Simulation summary

formula & case & functional & remark & vertical ionization energy [eV] & adiabatic ionization energy (AIE) [eV] & vertical electron affinity (VEA) [eV] & AEA [eV] & VDE (anion) [eV] \\
\hline
gaseous Si(OH)2(OMe) & name: dihydroxo(methoxo)silicon & ωB97M-V//ωB97X-D3(BJ) & not checked against measurements & 7.87 & 6.35 & 0.67 & 1.48 & 2.27 \\